First-principles data

AuPuBr₄ [C2/c] | r2SCAN+rVV10 shifted to the HSE06 gap | static refractive index n(0): 1.92 | electronic contribution to the dielectric constant: 3.67 | n(589 nm): 1.96 | zero-frequency electronic birefringence Δn(0): 0.192 | birefringence at 589 nm: 0.213 | Abbe number: 26
ruthenium tetrabromide [Cmmm] | r2SCAN+rVV10 shifted to the HSE06 gap | static refractive index n(0): 2.86 | electronic contribution to the dielectric constant: 8.17 | n(589 nm): 2.84 | zero-frequency electronic birefringence Δn(0): 0.661 | birefringence at 589 nm: 0.678 | optical absorption edge at 1 μm⁻¹ (direct transitions only): 1.59 eV